Simulation summary

Mn3Sn in P63/mmc, no spin / r²SCAN / DOS near EF (about ±0.2 eV) 2.383 states/eV per atom
BiVSe4 in P-6m2, +1.5% biaxial strain in the (0001) plane / LAK / DOS near EF (about ±0.2 eV) 0.504 states/eV per atom / spin polarization ratio near the Fermi energy 21.91 % / maximum spin magnetic moment on a single atom 1.353 μB
ScCo3P2 in P6/mmm / r²SCAN / DOS near EF (about ±0.2 eV) 0.487 states/eV per atom / spin polarization ratio near the Fermi energy 23.71 % / maximum spin magnetic moment on a single atom 0.051 μB
PbZnSTe in P4/mmm, at 0.5 GPa / GGA-PBEsol / DOS near EF (about ±0.2 eV) 0.334 states/eV per atom / Fermi-surface average of vF 5.730 10⁵ m/s
Cs₂IrCl₃I₃ in R3m / PW91 / DOS near EF (about ±0.2 eV) 0.803 states/eV per atom / spin polarization ratio near the Fermi energy -80.09 % / maximum spin magnetic moment on a single atom 0.576 μB
Co₃Fe in Pm3̄m / GGA-PBEsol / DOS near EF (about ±0.2 eV) 1.115 states/eV per atom / Fermi-surface average of vF 3.159 10⁵ m/s / spin polarization ratio near the Fermi energy -53.74 % / maximum spin magnetic moment on a single atom 2.520 μB
CrCoNi₂B₄ in Pm, (001) biaxial strain, ε = +0.75% / r²SCAN / DOS near EF (about ±0.2 eV) 0.447 states/eV per atom
Ge₃Si₂C₃ in P3m1 / GGA-PBE / DOS near EF (about ±0.2 eV) 0.266 states/eV per atom
CsCl-type TiRu, (111) biaxial strain, ε = +3.6% / GGA-PBEsol / DOS near EF (about ±0.2 eV) 0.275 states/eV per atom / Fermi-surface average of vF 6.300 10⁵ m/s / strain energy 38.00 meV/atom / average in-plane normal stress (+ tensile, − compressive) 11.67 GPa
MnP-type FeP in Pnma / r²SCAN (remark: doubtful) / DOS near EF (about ±0.2 eV) 0.100 states/eV per atom
HfZr₃WC₅ in R3m, uniaxial [112̄0] strain of -3% / vdW-DF-cx / DOS near EF (about ±0.2 eV) 0.229 states/eV per atom
Fe₃GaBi in R3̄m, (0001) biaxial strain, ε = +1.6% / GGA-PBEsol / DOS near EF (about ±0.2 eV) 0.646 states/eV per atom / spin polarization ratio near the Fermi energy -3.67 % / maximum spin magnetic moment on a single atom 2.213 μB